At the HSE06+D3 level, chalcopyrite copper aluminium disulphide in #122 shows a magnetization M of 0.00 μB per atom.
At the r2SCAN+rVV10 level, Ca4O5H2 in #164 shows a magnetization M of 0.00 μB per atom.
At the r2SCAN level, HfIr2Pt intermetallic in #164 shows a magnetization M of 0.00 μB per atom.
According to PBE, the cesium platinum silicide CsPt2Si in #166 has a magnetization M of 0.00 μB per atom.